Simulation summary

Within GGA-PBEsol, SrMgTi2O6 (space group Fm-3m, #225) (remark: doubtful: the cell and its end members may not have kept one structure) is found to have an energy of mixing from SrTiO3 and MgTiO3 in the Pm-3m structure of 6.536 meV/atom.